Task: estimate the G0W0@ωB97X-D3(BJ)//ωB97X-D3(BJ) result for gaseous Ga(EtCp) (name: (ethylcyclopentadienyl)gallium).
Answer: binding energy of the occupied level numbered 1 from the HOMO, degenerate sets counted once 8.5 eV

Task: estimate the G0W0@ωB97X-D3(BJ)//ωB97X-D3(BJ) result for gaseous Cr(OH)2 (name: dihydroxochromium) (remark: not checked against measurements).
Answer: binding energy of the occupied level numbered 1 from the HOMO, degenerate sets counted once 8.6 eV, binding energy of the occupied level numbered 2 from the HOMO, degenerate sets counted once 9.3 eV, binding energy of the occupied level numbered 3 from the HOMO, degenerate sets counted once 10.1 eV, binding energy of the occupied level numbered 4 from the HOMO, degenerate sets counted once 10.2 eV, binding energy of the occupied level numbered 5 from the HOMO, degenerate sets counted once 11.4 eV and binding energy of the occupied level numbered 6 from the HOMO, degenerate sets counted once 11.5 eV

Q: What does G0W0@ωB97X-D3(BJ)//ωB97X-D3(BJ) give for gaseous Zn(NEtMe) (name: (ethylmethylamido)zinc) (remark: not checked against measurements)?
A: The binding energy of the occupied level numbered 1 from the HOMO, degenerate sets counted once is 7.6 eV, the binding energy of the occupied level numbered 2 from the HOMO, degenerate sets counted once is 7.8 eV, the binding energy of the occupied level numbered 3 from the HOMO, degenerate sets counted once is 7.8 eV, the binding energy of the occupied level numbered 4 from the HOMO, degenerate sets counted once is 11.0 eV, the binding energy of the occupied level numbered 5 from the HOMO, degenerate sets counted once is 11.5 eV and the binding energy of the occupied level numbered 6 from the HOMO, degenerate sets counted once is 12.4 eV.

Q: What does G0W0@ωB97X-D3(BJ)//ωB97X-D3(BJ) give for gaseous SnCl(OEt) (name: chloro(ethoxo)tin)?
A: The binding energy of the occupied level numbered 1 from the HOMO, degenerate sets counted once is 10.0 eV.

Q: What does G0W0@ωB97X-D3(BJ)//ωB97X-D3(BJ) give for gaseous Co(NH2) (name: amidocobalt) (remark: not checked against measurements; spin-contaminated)?
A: The binding energy of the occupied level numbered 1 from the HOMO, degenerate sets counted once is 7.1 eV, the binding energy of the occupied level numbered 2 from the HOMO, degenerate sets counted once is 8.1 eV, the binding energy of the occupied level numbered 3 from the HOMO, degenerate sets counted once is 8.3 eV, the binding energy of the occupied level numbered 4 from the HOMO, degenerate sets counted once is 8.5 eV, the binding energy of the occupied level numbered 5 from the HOMO, degenerate sets counted once is 8.9 eV and the binding energy of the occupied level numbered 6 from the HOMO, degenerate sets counted once is 9.1 eV.

Task: estimate the G0W0@ωB97X-D3(BJ)//ωB97X-D3(BJ) result for gaseous P(NEt2)2(OH) (name: bis(diethylamino)(hydroxy)phosphine).
Answer: binding energy of the occupied level numbered 1 from the HOMO, degenerate sets counted once 7.6 eV, binding energy of the occupied level numbered 2 from the HOMO, degenerate sets counted once 8.6 eV, binding energy of the occupied level numbered 3 from the HOMO, degenerate sets counted once 9.8 eV, binding energy of the occupied level numbered 4 from the HOMO, degenerate sets counted once 11.4 eV, binding energy of the occupied level numbered 5 from the HOMO, degenerate sets counted once 12.0 eV and binding energy of the occupied level numbered 6 from the HOMO, degenerate sets counted once 12.3 eV

Q: What does G0W0@ωB97X-D3(BJ)//ωB97X-D3(BJ) give for gaseous AlMe3(NH3) (name: amminetrimethylaluminium)?
A: The binding energy of the occupied level numbered 1 from the HOMO, degenerate sets counted once is 9.3 eV.

Task: estimate the G0W0@ωB97X-D3(BJ)//ωB97X-D3(BJ) result for gaseous SnMe3(acac) (name: (acetylacetonato)trimethyltin).
Answer: binding energy of the occupied level numbered 1 from the HOMO, degenerate sets counted once 8.7 eV

Task: estimate the G0W0@ωB97X-D3(BJ)//ωB97X-D3(BJ) result for gaseous SiEt2Cl (name: chlorodiethylsilicon) (remark: not checked against measurements).
Answer: binding energy of the occupied level numbered 1 from the HOMO, degenerate sets counted once 8.0 eV, binding energy of the occupied level numbered 2 from the HOMO, degenerate sets counted once 10.5 eV, binding energy of the occupied level numbered 3 from the HOMO, degenerate sets counted once 11.8 eV, binding energy of the occupied level numbered 4 from the HOMO, degenerate sets counted once 12.0 eV, binding energy of the occupied level numbered 5 from the HOMO, degenerate sets counted once 12.2 eV and binding energy of the occupied level numbered 6 from the HOMO, degenerate sets counted once 12.9 eV

Q: What does G0W0@ωB97X-D3(BJ)//ωB97X-D3(BJ) give for gaseous Fe(CO)4(SMe2) (name: tetracarbonyl(dimethyl sulfide)iron) (remark: not checked against measurements)?
A: The binding energy of the occupied level numbered 1 from the HOMO, degenerate sets counted once is 7.5 eV, the binding energy of the occupied level numbered 2 from the HOMO, degenerate sets counted once is 8.7 eV, the binding energy of the occupied level numbered 3 from the HOMO, degenerate sets counted once is 8.8 eV, the binding energy of the occupied level numbered 4 from the HOMO, degenerate sets counted once is 10.3 eV, the binding energy of the occupied level numbered 5 from the HOMO, degenerate sets counted once is 12.6 eV and the binding energy of the occupied level numbered 6 from the HOMO, degenerate sets counted once is 13.8 eV.

Q: What does G0W0@ωB97X-D3(BJ)//ωB97X-D3(BJ) give for gaseous CF4 (name: carbon tetrafluoride)?
A: The binding energy of the occupied level numbered 1 from the HOMO, degenerate sets counted once is 16.4 eV, the binding energy of the occupied level numbered 2 from the HOMO, degenerate sets counted once is 17.5 eV and the binding energy of the occupied level numbered 3 from the HOMO, degenerate sets counted once is 18.4 eV.

Task: estimate the G0W0@ωB97X-D3(BJ)//ωB97X-D3(BJ) result for gaseous SnCl2(OMe2) (name: dichloro(dimethyl ether)tin).
Answer: binding energy of the occupied level numbered 1 from the HOMO, degenerate sets counted once 9.3 eV